DFT-HSE06 run on BN (boron nitride) in F-43m, Fe at an interstitial site, charge +1, 1 unpaired electron (remark: from a small supercell, whose images affect the defect strongly) finished: nearest-neighbor Fe–B distance (2 B atoms) = 1.77 angstrom, iron–boron separation for the 3rd to 4th closest neighbouring boron atoms = 1.80 angstrom, d(Fe–N) to the closest N atom = 1.87 angstrom, d(Fe–N) for the 2nd closest N atom = 1.88 angstrom, interatomic distance r(Fe–N) to the 3rd closest N atom = 1.92 angstrom, d(Fe–N) for the 4th–6th nearest N atoms = 1.95 angstrom